{"compound": "InGaZnO₄ (amorphous)", "system": "Zn atom (bonded to 4 O at 1.96 to 2.07 Å), defect-free, quenched sample 6", "method": "HSE06 on r²SCAN geometries", "remark": "such values missed their lab check; a learned potential made the glass", "⁶⁷Zn C_Q [MHz]": -15.5}